Simulation summary

| compound | case | method | remark | ¹⁷O quadrupolar coupling constant C_Q [MHz] |
|---|---|---|---|---|
| amorphous InGaZnO4 of low density (4.75 g/cm³) | O atom (bonded to 1 In and 2 Ga; 2.78 Å from the defect) at an O vacancy holding one H (charge +1; as H on metal; the missing O was bonded to 2 Ga and 1 Zn; nearest metals Ga at 1.7 Å, Ga at 1.9 Å, Zn at 2.3 Å, Ga at 3.6 Å and In at 3.8 Å) | LAK on r2SCAN geometries | such values missed their lab check; a learned potential made the glass | 5.20 |